bare θ-TaN(0001), ending in Ta, surface Ta atom (bonded to H and 3 N, and to C of the adsorbate; level with the adsorbate-free surface's top heavy atom) beside reacted HCOOH (split into CH2O (on Ta) and O (on Ta)), coverage 1.12 per nm² / PBEsol ΔSCF on r2SCAN+rVV10 geometries (remark: its lab check passed, but had no case like this; the surface is metastable, as it has a lower form; other products may be lower) / Ta 4f7/2 CLS relative to the substrate component: -0.58 eV